First-principles data

At the hybrid DFT (HSE06) level, AuNiIr4 (P4/mmm) shows a calculated band-gap energy of 0.00 eV. At the TM level, IrLiCs2Br6 (P-3m1) shows a V/N of 30.0 Å3/atom.